tetragonal LaAuZn2In(1 0 0) surface in I-4m2, slab thickness = 4.4 Å
functional: r2SCAN+D4+SOC
remark: doubtful
density of states within about 0.2 eV of the Fermi energy: 0.641 states/eV per atom

orthorhombic In3AlP2Sb2 in Cmm2
functional: r2SCAN+rVV10
calculated widest band gap in the vicinity of the Fermi level: 0.448 eV
calculated energy of the lowest unoccupied state relative to the highest occupied state: 0.448 eV